film of Zr2Ni on GaN(10-10) / r2SCAN with HSE06 band edges (remark: this method failed its lab check) / barrier height Φ_Bn 0.71 eV / barrier height Φ_Bp 2.44 eV
V2MoO8(010) [Cmm2]/CuI(10-10) [P63mc] heterostructure / r2SCAN+rVV10 with HSE06 band edges / valence-band edge of V2MoO8 above that of CuI -1.29 eV / conduction-band edge of V2MoO8 above that of CuI -1.94 eV
film of NiSi(111) [Pnma] on RbO(011) [Immm] / r2SCAN+rVV10 with HSE06 band edges (remark: this method failed a lab check: a barrier's change between two metals on one substrate) / barrier height Φ_Bn 2.59 eV / barrier height Φ_Bp 0.91 eV
Pm-3m RbMnF3(100) on F-43m InAs(100) / r2SCAN+rVV10 with HSE06 band edges / valence-band edge of RbMnF3 above that of InAs -1.95 eV / conduction-band edge of RbMnF3 above that of InAs 3.25 eV